DFT (r2SCAN) run on monoclinic Ag7Hg2Mg3 (C2/m) finished: bulk modulus = 81 GPa
r2SCAN+DMFT at 600 K with U = 6.9 eV and a fixed double counting run on orthorhombic B3CoMn (Cmcm), u: 6.9, double counting: fixed, bands: r2scan, kelvin: 600 finished: magnetic-ion share of the DMFT DOS at the gap edge where that share is smaller (0 if gapless or if a wide band sets the gap) = 0.00 %